Calculated properties

Cd3Hg2Zn2S7 in R3m
functional: HSE06
energy of formation: -0.7 eV/atom

rhombohedral SrNiCuSi in R3m
functional: HSE06
remark: doubtful: it includes the strain energy of another functional's geometry
energy of formation: -0.4 eV/atom

orthorhombic Pd2Au5Zn in Pbam
functional: r2SCAN
energy of formation: -0.2 eV/atom

SiO2 in P6322
functional: PBEsol
energy of formation: -2.8 eV/atom
experiment: SiO2 (phase not stated): formation enthalpy = -911 kJ/mol (298 K, crystalline)

orthorhombic Pt5Zn2Al in Pbam
functional: PBEsol
energy of formation: -0.6 eV/atom

Sr8MgIn2 in Immm
functional: PET-OMat-S (machine-learned potential)
energy of formation: -0.1 eV/atom

monoclinic Mg4CuIn in C2/c
functional: MACE-MPA-0 (machine-learned potential)
energy of formation: -0.1 eV/atom

Ti3Fe5RuSi2Ge in Cm
functional: BEEF-vdW
energy of formation: -0.6 eV/atom

HfZrNi4Cu6 in Immm
functional: PBEsol
energy of formation: -0.2 eV/atom

monoclinic CaZrGe2O7 in C2
functional: WC
remark: doubtful: it includes the strain energy of another functional's geometry
energy of formation: -2.5 eV/atom

monoclinic In7GaAl2P8Sb2 in Pm
functional: r2SCAN
energy of formation: -0.3 eV/atom

monoclinic ScPd6Ga2 in C2/m
functional: HSE06
remark: doubtful: it includes the strain energy of another functional's geometry
energy of formation: -0.8 eV/atom

monoclinic Zn4Sn2SiGeN8 in Pm
functional: PET-OMAD-S (machine-learned potential)
energy of formation: -0.3 eV/atom

monoclinic Al3GaO4 in C2
functional: PBEsol
energy of formation: -2.2 eV/atom

Rb2ZrBr6 in Fm-3m
functional: MS1
energy of formation: -1.8 eV/atom

monoclinic ZrWMoN2 in Cc
functional: r2SCAN
energy of formation: -0.7 eV/atom

MoCrC in P3m1
functional: r2SCAN
energy of formation: 0.0 eV/atom

tetragonal Ti3MoC4 in I4/mmm
functional: r2SCAN
energy of formation: -0.8 eV/atom

Ge2TeSeS5 in Cm
functional: rev-vdW-DF2
energy of formation: -0.2 eV/atom

orthorhombic B3PN2 in Cmcm
functional: PET-OMat-S (machine-learned potential)
remark: doubtful: it includes the strain energy of another functional's geometry
energy of formation: -0.6 eV/atom

MgW4Ir5 in P4/mmm
functional: PET-OMAD-S (machine-learned potential)
energy of formation: -0.3 eV/atom

hexagonal VRh3 in P6_3/mmc
functional: vdW-DF-cx
remark: doubtful: it includes the strain energy of another functional's geometry
energy of formation: -0.4 eV/atom

tetragonal ZrS in P4/nmm
functional: r2SCAN+SOC
energy of formation: -1.7 eV/atom

monoclinic Ga2Al10As7PSb4 in Cm
functional: optPBE-vdW
energy of formation: -0.4 eV/atom